Simulation summary

With LAK on r2SCAN geometries, we obtain for an O atom (bonded to 4 In; 3.22 Å from the defect) at an O vacancy holding one H (charge +1; as H on metal; the missing O was bonded to 3 In; nearest metals In at 1.9 Å, In at 2.2 Å, In at 2.8 Å, In at 3.3 Å and In at 3.6 Å) in amorphous In-Ga-Zn oxide (In:Ga:Zn = 10:1:1) (remark: such values missed their lab check; a learned potential made the glass) a ¹⁷O NMR quadrupolar coupling parameter C_Q of -2.49 MHz.
Calculations on the gas-phase dissociative ionization e⁻ + nBuOH → CH2CH2OH⁺ (rearranged) + C2H5 + 2 e⁻ (parent molecule: 1-butanol) with B2GP-PLYP-D3(BJ)//ωB97X-D3(BJ) (remark: this method's mean absolute error is over its lab check's limit) yield a thermodynamic threshold energy at 0 K of 9.99 eV.
Calculations on [Cu(CH$_{4}$N$_{2}$O)(H$_{2}$O)$_{2}$]⁺ in aqueous solution (distorted T-shaped, singlet, ligand bound by 1 carbonyl O; ligand, in any protonation state: urea) with B3LYP-D4/C-PCM with no outer waters yield a bond length from Cu to the ligand's carbonyl O of 1.914 Å, a shortest Cu–O(aqua) bond length of 1.966 angstrom and a longest Cu–water bond distance of 2.363 angstrom.
Calculations on H$_{i}$-B$_{Si}$ in alpha-quartz SiO$_{2}$ (space group P3$_{2}$21) (charge +1, spin 1/2, about C1 symmetry, nucleus: O with 1 B at 1.37 Å and 1 Si at 1.63 Å, 2.38 Å from the atom with the most spin) with HSE06 (remark: HSE06, which gave the structure, may spread the hole too far) yield a ¹⁷O principal hyperfine coupling constant (smallest in magnitude) of 1.50 MHz, an intermediate-magnitude principal value of the ¹⁷O hyperfine tensor of 2.69 MHz, a ¹⁷O A-tensor eigenvalue of largest magnitude of -10.9 MHz and an A$_{iso}$^core(¹⁷O) of 3.46 MHz.